DFT results

r2SCAN meta-GGA run on NTa (Fm-3m), in shear on (001) along [110], other stresses relaxed (remark: in r2SCAN the structure is unstable, or nearly so, even before it's strained) finished: shear modulus (at small strain) = 45 GPa
r2SCAN meta-GGA run on AlRu (Pm-3m), in shear on (123) along [-1-11], other stresses relaxed finished: shear modulus (at small strain) = 103 GPa
r2SCAN meta-GGA run on O₂Zr (P4₂/nmc), tetragonal structure, in shear on (010) along [001], other stresses relaxed finished: shear modulus (at small strain) = 27.7 GPa
r2SCAN meta-GGA run on C (Fd-3m), in shear on (001) along [100], other stresses relaxed finished: shear modulus (at small strain) = 590 GPa